Calculated properties

a 6-atom Co cluster on bare ZrN(100) (lowest form found, unreacted with the surface) was studied in r2SCAN+rVV10 (remark: this method missed its lab check), where its cluster binding energy per atom vs. separated adatoms on the surface (positive = bound) equals 0.87 eV, its detachment energy of one atom to an isolated adatom equals 1.02 eV, its cohesive energy per atom of the adsorbed cluster, including its bonding to the surface, vs. free atoms (positive = bound) equals 3.82 eV, its energy required to break up into separate 4- and 2-atom clusters on the surface equals 1.80 eV and its energy required to break up into separate 3- and 3-atom clusters on the surface equals 2.38 eV.